Task: estimate the r2SCAN, averaged at 300 K result for monoclinic strontium tin bromide SrSn2Br6 (C2/m).
Answer: mean hole mass 5.40 mₑ

Q: What does PBEsol give for Si: silicon with 2 As added and 3 Si removed, structure 28a9a3?
A: The energy from the start is 0.33 eV.